crystal  case  functional  shortest bond from adsorbate H to surface Ir [Å]
atomic H on IrSi(011), Si termination, axis convention b < a < c, precovered by 8.9 I per nm²  A = 1.57 nm²  rev-vdW-DF2  1.60